DFT results

compound  system  functional  remark  result
densified amorphous SiO2  one NO molecule  PBE0-D3(BJ) on r2SCAN+rVV10 geometries  not checked against measurements; the glass is a bond-switching model; the search can miss sites where the gas takes an electron or reacts; in some cells a lower path may be missing  median permeation activation energy E_P (5 cells, maximum along the most favorable pathway through the glass, measured from the free gas) 1.72 eV; activation energy for diffusion, from the most stable site to the top of the easiest path through the glass (median of 5 cells) 1.74 eV
porous OSG low-k dielectric (SiCOH) with Si:CH3 = 3:2 (represented by Si27C18O45H54)  one H2O molecule, bottleneck geometry for a single cell: centre to nearest atom of the empty glass 2.62 Å, shortest guest–glass separation H···H 2.50 Å  r2SCAN on r2SCAN+rVV10 geometries  the same calculation in r2SCAN+rVV10 missed its lab check on average over such films; the glass is a bond-switching model; one of the path's saddles is unconfirmed, so the barrier may be too low  permeation energy barrier ΔE_perm (top of the easiest pathway through the glass, with the free gas as zero) -0.15 eV; diffusion activation energy E_D (maximum along the most favourable pathway through the glass, measured from the most stable site) 0.24 eV